Simulation summary

formula & symmetry & case & theory & result \\
\hline
Co2AgAl3 & Cm & - & SCAN & DOS within ~0.2 eV of E$_{F}$ 0.463 states/eV per atom \\
Zn$_{2}$C & Fm-3m, no. 225 & - & DFT-HSE06 & calculated direct band gap 0.840 eV \\
wurtzite ZnO & P63mc & -3% biaxial strain in the (0001) plane & DFT-PBEsol & lowest zone-center optical phonon frequency (negative if imaginary) 79.07 1/cm \\
InAlS$_{3}$ & R3c, no. 161 & (0001) in-plane biaxial strain of +1% & DFT-PBEsol & calculated band gap 1.48 eV \\